DFT results

Formula & Symmetry & Method & Result \\
\hline
TiV2Tc2Co & Pmma & r²SCAN & E_form -0.41 eV/atom \\
Ta2SrO6 & #162 & r²SCAN & density ρ 6.98 g/cc; energy above the lowest-energy combination of other phases 36 meV per atom; cohesive energy (E_coh) 7.12 eV/atom \\
Sc3Ag4YS8 (11-20) surface & #156 & r²SCAN & E_surf 0.99 J m-2 \\
BiGeTe3 & R-3 & HSE06 with spin-orbit coupling & computed band gap 0.16 eV \\